Formula, Space group, System, Theory, Surface energy [J/m2]
barium cuprate (BaCuO₂), Cmcm, "(001) face, 6.0 Å film", DFT-r2SCAN, 0.86
(110)-oriented B2 PdAl surface, Pm3̄m, 6.5 Å film, MEAM (force field), 1.48
(010)-oriented PdNi₂ surface, Immm, 3.5 Å film, DFT-PBEsol, 2.25
(100)-oriented CsCuO surface, Cmcm, 11.8 Å film, DFT-PBEsol, 0.21